Computed values

Q: What does r²SCAN give for BaC2Fe2 (space group #139)?
A: The magnetic moment is 0.00 μB/atom.

Task: estimate the r²SCAN result for Co3Ni2Ir6 (space group P-1).
Answer: magnetic moment 0.00 μB/atom